DFT results

HSE06 with PBE spin-orbit shift and PBE potential alignment run on In2PAs on AlGaSb2 at −1% strain, anion first (remark: positive if it keeps its carrier in the second material) finished: offset between the valence band maxima = 0.468 eV, conduction band edge offset = -0.671 eV
Our DFT code (PBE) run on InP on GaInAs2 (ε = +2%) with cation-first stacking (remark: positive if it keeps its carrier in the second material) finished: offset between the valence band maxima = 0.374 eV, conduction band edge offset = 0.463 eV
VASP (PBE) run on MgCd3Se4 on GaIn3As4 (ε = +0%) with cation-first stacking (remark: positive if it keeps its carrier in the second material) finished: offset between the valence band maxima = 1.22 eV, conduction band edge offset = 0.0495 eV
Our DFT code (PBE) run on Al2PAs on Ga2PAs (ε = +0%) with cation-first stacking (remark: positive if it keeps its carrier in the second material) finished: offset between the valence band maxima = 0.486 eV, conduction band edge offset = -0.352 eV
VASP (PBE) run on anion-initiated ZnCdSe2 on GaIn3As4 under +0% strain (remark: positive if it keeps its carrier in the second material) finished: offset between the valence band maxima = 0.281 eV, conduction band edge offset = 0.646 eV
Our DFT code (r2SCAN) run on AlIn3As2Sb2 on InAs (ε = +0.25%) with cation-first stacking (remark: positive if it keeps its carrier in the second material) finished: offset between the valence band maxima = -0.275 eV, conduction band edge offset = 0.488 eV
VASP (LAK) run on AlGaP2 on GaAs at −1% strain, cation first (remark: positive if it keeps its carrier in the second material) finished: offset between the valence band maxima = 0.723 eV, conduction band edge offset = -0.209 eV
Our DFT code (PBE) run on Ga3InAs2Sb2 on Ga3InAs4 (ε = −1.2%) with cation-first stacking (remark: positive if it keeps its carrier in the second material) finished: offset between the valence band maxima = -0.547 eV, conduction band edge offset = -0.0776 eV
VASP (LAK) run on In2PSb on GaSb (ε = +0.1%) with cation-first stacking (remark: positive if it keeps its carrier in the second material) finished: offset between the valence band maxima = 0.287 eV, conduction band edge offset = -0.425 eV
VASP (PBE) run on InP on GaIn3As3Sb (ε = −1.2%) with cation-first stacking (remark: positive if it keeps its carrier in the second material) finished: offset between the valence band maxima = 0.472 eV, conduction band edge offset = 0.467 eV
Our DFT code (r2SCAN) run on Ga2In2AsSb3 on InAs (ε = +0.25%) with cation-first stacking (remark: positive if it keeps its carrier in the second material) finished: offset between the valence band maxima = -0.518 eV, conduction band edge offset = 0.366 eV
Our DFT code (r2SCAN) run on Al4AsSb3 on Ga3InSb4 (ε = +0%) with cation-first stacking (remark: positive if it keeps its carrier in the second material) finished: offset between the valence band maxima = 0.352 eV, conduction band edge offset = 0.439 eV
HSE06 with PBE spin-orbit shift and PBE potential alignment run on AlGaAsSb on Ga3InAs4 at +1% strain, cation first, with Te–Zn pairs (remark: positive if it keeps its carrier in the second material) finished: offset between the valence band maxima = -0.702 eV, conduction band edge offset = 0.834 eV
Our DFT code (r2SCAN) run on anion-first CdS/Ga3InAs4 interface with Ga–Te pairs and Ga3InAs4 under +0% strain (remark: positive if it keeps its carrier in the second material) finished: offset between the valence band maxima = 0.920 eV, conduction band edge offset = 0.166 eV
VASP (PBE) run on Ga3InP3As on GaAs (ε = −0.4%) with cation-first stacking (remark: positive if it keeps its carrier in the second material) finished: offset between the valence band maxima = 0.276 eV, conduction band edge offset = 0.162 eV
VASP (PBE) run on AlGaAsSb/Ge heterojunction with cation–Ge interface bonds and −1% strain in the Ge (remark: positive if it keeps its carrier in the second material) finished: offset between the valence band maxima = 0.506 eV, conduction band edge offset = -0.352 eV
VASP (PBE) run on Mg2Cd2Se3Te on −0.6%-strained In2PAs (cation first, with As–Zn pairs) (remark: positive if it keeps its carrier in the second material) finished: offset between the valence band maxima = 0.860 eV, conduction band edge offset = 0.197 eV
Our DFT code (PBE) run on AlIn3As3Sb on AlGa3Sb4 (ε = +0%) with cation-first stacking (remark: positive if it keeps its carrier in the second material) finished: offset between the valence band maxima = 0.348 eV, conduction band edge offset = -0.546 eV
Our DFT code (r2SCAN) run on InAs on In2PAs (ε = +1.5%) with cation-first stacking (remark: positive if it keeps its carrier in the second material) finished: offset between the valence band maxima = -0.0749 eV, conduction band edge offset = -0.269 eV
VASP (LAK) run on AlGa3P4 on Si at +0% strain, anion first (remark: positive if it keeps its carrier in the second material) finished: offset between the valence band maxima = 0.115 eV, conduction band edge offset = 0.969 eV
Our DFT code (r2SCAN) run on GaP on +2.2%-strained Si3Ge (cation first, with Ga–Si pairs) (remark: positive if it keeps its carrier in the second material) finished: offset between the valence band maxima = 1.09 eV, conduction band edge offset = -0.143 eV
VASP (LAK) run on MgZn3Se4 on Ga3InAs4 at +0.8% strain, cation first (remark: positive if it keeps its carrier in the second material) finished: offset between the valence band maxima = 1.46 eV, conduction band edge offset = 0.106 eV
VASP (LAK) run on AlInAs2 on GaInAs2 (ε = +0.25%) with cation-first stacking (remark: positive if it keeps its carrier in the second material) finished: offset between the valence band maxima = 0.252 eV, conduction band edge offset = 0.626 eV
Our DFT code (r2SCAN) run on InAs on Ga2In2PAs3 (ε = +1.75%) with cation-first stacking (remark: positive if it keeps its carrier in the second material) finished: offset between the valence band maxima = -0.0849 eV, conduction band edge offset = -0.209 eV